Calculated properties

Within HSE06, CuLa$_{3}$Ni (#63) (remark: doubtful: the cell and its end members may not have kept one structure) is found to have a ΔH$_{mix}$ relative to La$_{3}$Cu$_{2}$ (I4/mmm) and La$_{3}$Ni$_{2}$ (I4/mmm) of 7.614 meV/atom.